DFT results

When an atomically thin sheet of GeSb₂Se₂Te₂ is calculated with rev-vdW-DF2, the unit cell dimension a is 4.109 angstrom, the mean nearest-neighbor separation is 2.873 angstrom, the z_max − z_min of the atomic positions is 10.83 angstrom, the minimum first-shell coordination distance d_min of Se is 2.667 angstrom and the longest Se–X distance (X = first-shell neighbor) is 2.832 angstrom.
We ran DFT (PBE) on ordered Hf₀.₂₅Zr₀.₇₅O₂ (Amm2) (external pressure of 15 GPa) and found that its unit cell dimension a is 3.546 angstrom, its cell parameter along the b axis is 7.091 angstrom, its lattice constant c is 10.16 angstrom, its crystal density is 7.542 g/cm3, its mean nearest-neighbor separation is 2.071 angstrom and its minimum first-shell coordination distance d_min of O is 2.062 angstrom.
We ran DFT (PBEsol) on Al₇Co (P2/m) and found that its unit cell dimension a is 4.719 angstrom, its cell parameter along the b axis is 2.807 angstrom, its lattice constant c is 8.954 angstrom, its crystal density is 3.470 g/cm3, its mean nearest-neighbor separation is 2.649 angstrom and its cell angle beta (conventional cell) is 90.28 degrees.
We ran r2SCAN+D3(BJ) on Mo₂NbS₈W (Imm2) ((010) plane strained biaxially by +1%) and found that its unit cell dimension a is 3.244 angstrom, its cell parameter along the b axis is 24.36 angstrom, its lattice constant c is 5.626 angstrom, its crystal density is 5.416 g/cm3, its mean nearest-neighbor separation is 2.416 angstrom and its minimum first-shell coordination distance d_min of S is 2.404 angstrom.